Computed values

Within r2SCAN, SnGe₂Si₂C [Cm] is found to have a formation energy of 0.35 eV per atom.